Compound	Space group	Case	Functional	Remark	E_vac − E_CBM [eV]	lab value
orthorhombic BaS3 (barium trisulfide)	Aea2, #41	(100) facet, 6.8 Å film	r2SCAN+SOC	-	3.13	-
rhombohedral GeTe (germanium monotelluride)	R-3m, #166	freestanding sheet, 3 layers	MS1	-	4.04	GeTe (R3m): electron affinity 4.2 eV (2e+20 carriers per cm³, from Al-Al2O3-GeTe junction, tunnelling)
tetragonal Rb2TeO2F4	I4/m, #87	(101) facet, 5.1 Å film	HISS+SOC	-	1.68	-
monoclinic In3Ga2AsSb4	Cm, #8	(010) facet, 4.4 Å film	DFT (r2SCAN)	-	3.71	-
orthorhombic CdHg2S2Se	Cmc2_1, #36	(010) facet, 7.3 Å film	N12-SX	-	4.14	-
tetragonal ordered In0.4Ga0.6Sb	I-4m2, #119	(100) facet, 8.9 Å film	DFT (r2SCAN)	-	3.98	-
ScCuSSe	C2/m	(100) surface, 12.4 Å film	hybrid DFT (HSE06)	-	3.50	-
rhombohedral In2Ga2N3As	R3m, #160	(11-20) facet, 8.9 Å film	r2SCAN+D3(BJ)-ATM	-	4.64	-
Si2CGe	Fmm2	(100) surface, 12.2 Å film	DFT (PBEsol)	-	4.15	-
tetragonal AlSb (aluminium antimonide)	P4_2/mnm, #136	(100) facet, 18.7 Å film	BLYP	-	4.44	AlSb (cubic, F-43m): electron affinity 3.6 eV
monoclinic Zr2NiS4	Cm, #8	(010) facet, 3.6 Å film	DFT (PBEsol)	-	4.47	-
monoclinic Ca2LaTaO6	C2/m, #12	(010) facet, 8.8 Å film	hybrid DFT (HSE06)	doubtful: the cells may differ in a second way, such as a distortion that only some of them made, so their differences needn't come from the stated change	3.25	-
monoclinic In2Ga2Se5Te	Cm, #8	freestanding sheet, 1 layer	r2SCAN+D3(BJ)	doubtful	5.08	-
cubic CaCuBi	F-43m, #216	(110) facet, 7.0 Å film	DFT (PBEsol)	-	3.55	-
orthorhombic Sc2SbBi	Pbcm, #57	(100) facet, 8.3 Å film	hybrid DFT (HSE06)	doubtful	4.23	-
trigonal PdSeS	P3m1, #156	freestanding sheet, 1 layer	r2SCAN-L	doubtful	4.59	-
monoclinic HfSSe	P2_1/m, #11	freestanding sheet, 2 layers	rev-vdW-DF2	-	5.28	-
tetragonal BeCu2I4	I-42m, #121	(101) facet, 10.5 Å film	HISS+SOC	-	2.14	-
tetragonal Ga2PBi	I-42d, #122	(110) facet, 10.4 Å film	WC	-	4.09	-
Rb3HCl2	-	(11-20) slab, about 9 Å thick ({110} on the underlying cubic axes), with Tl for the outermost Rb	GAM	-	1.37	-
CsIF6	R-3	(11-20) surface, 16.2 Å film	AM05	-	3.35	-
Th2N2Se	P-3m1	(11-20) surface, 4.0 Å film	HISS	-	2.23	-
trigonal In2S (diindium sulfide)	P31m, #157	(10-10) facet, 22.8 Å film	DFT (r2SCAN)	-	3.59	-
orthorhombic Cs2TlSb	Imm2, #44	(100) facet, 11.5 Å film	DFT (r2SCAN)	-	1.73	-
tetragonal Mg2CdZnSe4	I-42m, #121	(100) facet, 5.9 Å film	HISS	-	4.95	-
AgBr (silver(I) bromide)	-	(110) slab, about 14 Å thick	DFT (LDA)	-	4.69	-
rhombohedral ordered Cs0.2Rb0.8I	R-3m, #166	(11-20) facet, 5.2 Å film	DFT (r2SCAN)	-	1.25	-
HfSn2S2Se4	-	freestanding sheet	SCAN+rVV10	-	5.54	-
tetragonal GdOCl (gadolinium oxide chloride)	P4/nmm, #129	(100) facet, 9.7 Å film	HSE03	-	1.38	-
ilmenite-type calcium tin oxide	-	(11-20) facet, 8.3 Å film	BLYP	-	3.61	-
tetragonal GaTaO4 (gallium orthotantalate)	I4_1md, #109	(100) facet, 9.8 Å film	hybrid DFT (HSE06)	-	4.96	-
monoclinic ordered W0.5Mo0.5S2	Pc, #7	freestanding sheet, 1 layer	HSEsol	-	3.92	-